Calculated properties

[r2SCAN+rVV10] α-quartz SiO2(0001), geminal silanol density 9.7 nm⁻², band of the O-H stretch of hydrogen-bonded OH bonded to Si (the higher in wavenumber of 2 such; 2 modes per cell) at the reacting site before the step O-H* + HfCl4 → O-HfCl3* + HCl, 1.4 nm² surface cell (remark: such values missed their lab check in r2SCAN+rVV10): harmonic wavenumber (intensity-weighted mean) = 3568 cm-1, harmonic wavenumber with D in place of H = 2600 cm-1